Calculated properties

| Formula | System | Method | Remark | Activation free energy from the separated reactants to the first transition state (Ge–O bond formation) at 25 °C [kJ mol⁻¹] |
|---|---|---|---|---|
| Ge–Si oxidation reaction between HO$_{2}$⁻ and the Ge(OH)$_{2}$F–SiH$_{3}$ molecular cluster model of SiGe in aqueous solution | 1 M etchant, +3 explicit H2O, multi-step oxidation | LC-ωPBE-D3(BJ)/SMD//B3LYP-D4 | this method missed its lab check; no saddle was found, so a constrained structure stands in for it | 14.2 |